OH-terminated α-cristobalite SiO<sub>2</sub>(101) with 4.9 OH nm⁻² as single silanols, reaction O-H* + Si2H6 → O-SiH2(SiH3)* + H2 (first ligand exchange), lateral cell size 1.63 nm² | HSE06-D3(BJ)//r²SCAN+rVV10 with a ωB97M-V cluster correction (remark: not checked against measurements) | adsorption energy prior to reaction (negative values indicate binding): -0.41 eV | reaction energy after byproduct desorption, relative to the separated reactants: -1.00 eV | ΔE<sub>rxn</sub> from separated reactants to products still adsorbed on the surface: -1.08 eV | gaseous product desorption energy: 0.07 eV
monoclinic ZrO<sub>2</sub>(001), hydroxylated, with 7.5 bridging OH groups per square nanometre, etch step *Zr + *OH + HF(g) → *Zr-F + H2O(g) (HF turning OH into H2O), A = 1.07 nm² per surface cell | r²SCAN+rVV10 (remark: not checked against measurements) | pre-reaction adsorption energy, negative for a bound state: -0.57 eV | reaction energy ΔE = E(separated products) − E(separated reactants): -0.31 eV | reaction energy to the adsorbed products, referenced to the separated reactants, excluding desorption: -0.92 eV
clean Si(001)-2×1, reaction PH3(g) → PH2* + H* (dissociative adsorption; PH2 goes to the Si atom and H to the P atom) at the two atoms of one dimer (bare Si and bare P), 2.36 nm² cell | HSE06-D3(BJ)//r²SCAN+rVV10 (remark: not checked against measurements; its electronic state is in doubt; the adsorbed state is at another site) | adsorption energy prior to reaction, negative for binding: -1.34 eV
Ge(111)-H surface, reaction Ge2H6(g) + H* → GeH3* + GeH4(g) (exchange with a surface group; the molecule's Ge atom gives one of its own H atoms to the leaving group, and takes the surface's) at a surface Ge atom, lateral cell area of 1.25 nm² | ωB97M-V//r²SCAN+rVV10 with a CCSD(T) cluster correction (remark: not checked against measurements) | adsorption energy prior to reaction, negative for binding: -0.29 eV | net reaction energy including product desorption, from separated reactants to separated products: -0.35 eV | reaction energy to the adsorbed product state, referenced to the separated reactants, before desorption: -0.52 eV | product desorption energy: 0.18 eV